crystal	space group	system	theory	remark	result
amorphous InGaZnO₄ generated with a cooling rate of 270 K/ps	-	O atom (neighbours Ga at 1.86 Å (which has 4 O), In at 2.15 Å (6 O), In at 2.35 Å (6 O), In at 2.45 Å (6 O)), quenched structure 1, no defects	r2SCAN ΔSCF	not checked against measurements; a learned potential made the glass	ΔBE(O 1s) relative to the O mean in the defect-free film 0.07 eV
alpha-quartz SiO₂	P3₂21	Ge_Si–Sn_Si complex, charge 0, atom: O with 1 Ge at 1.74 Å and 1 Sn at 1.92 Å, 1.7 Å from the defect	r2SCAN ΔSCF	such values missed their lab check	change in oxygen 1s binding energy from its perfect-crystal value -0.64 eV; initial-state component of the oxygen 1s XPS chemical shift, referenced to the defect-free host 0.33 eV; core-hole screening component of the oxygen 1s XPS chemical shift vs. the defect-free crystal -0.97 eV